Simulation summary

[PBE0-D3(BJ)/SMD//B3LYP-D4 with no outer waters] [WO4]2- + C6H8O7 = [WO2(C6H5O7)(OH)]2- + H2O (aqueous), ligand, in any protonation state: citrate (remark: not checked against measurements, and ωB97M-V/SMD's mean absolute error on binding constants is 8.1 log units): log Keq at 25 °C = 18.0
[r2SCAN-D4/SMD//B3LYP-D4 with no outer waters] formation of [AsO2(C2H3O2)(OH)]⁻ and H2O from [AsO2(OH)2]⁻ and C2H4O2 in aqueous media, ligand, in any protonation state: acetate (remark: not checked against measurements, and ωB97M-V/SMD's mean absolute error on binding constants is 8.1 log units): log Keq at 25 °C = -3.6
[ωB97M-V/SMD//B3LYP-D4 with 12 explicit outer waters plus a DLPNO-CCSD(T) correction found without them] aqueous equilibrium [TeO(OH)5]⁻ + C6H6O2 ⇌ [TeO(C6H4O2)(OH)3]⁻ + 2 H2O, ligand, in any protonation state: catecholate (remark: not checked against measurements, and ωB97M-V/SMD's mean absolute error on binding constants is 1.8 log units): log Keq at 25 °C = 5.1
[ωB97M-V/SMD//B3LYP-D4 with no outer waters] formation of [WO2F2(OH)(H2O)]⁻ and H2O from [WO2F(OH)2(H2O)]⁻ and HF in aqueous media (remark: not checked against measurements, and ωB97M-V/SMD's mean absolute error on binding constants is 8.1 log units): log Keq at 25 °C = 8.3, standard Gibbs free energy of reaction at 25 °C = -47.2 kJ mol⁻¹